Compound; Symmetry; Case; Theory; Remark; Electron effective mass [m0]
monoclinic Pb5Se2I6; C2/m; -; rev-vdW-DF2; -; 0.46
KBaBi; F-43m; -; SOGGA; -; 0.18
C4H7BrINS2; Cc; -3% uniaxial strain along [100]; r2SCAN+D3(BJ); doubtful; 6.24
monoclinic ordered AlP0.4As0.2Sb0.4; Cc; -; DFT-r2SCAN; doubtful; 0.32
tetragonal Al2LuLaO6; P4/mmm; -; DFT-r2SCAN; -; 0.51
RbCdCl2Br; P4/mmm; +2% uniaxial strain along [001]; r2SCAN+D3(BJ); -; 0.25
rhombohedral SrPbPBr; R3m; +1% axial strain in the [1-100] direction; r2SCAN+rVV10; -; 0.27
rhombohedral LaAlO3; R-3c; +3.6% shear strain between [1-100] and [11-20]; LAK; -; 0.66